Calculated properties

r²SCAN+U fit to orders, Monte Carlo run on Fe3O4 (I41/amd), transition: Curie finished: Curie temperature by the fit to orders = 315 K; vs lab value: Fe3O4 (Fd-3m): Curie temperature 848 K (powder, acicular particles)
r²SCAN+U fit to orders, Monte Carlo run on FeVB2O6 (R-3), transition: Curie finished: Curie temperature by the fit to orders = 180 K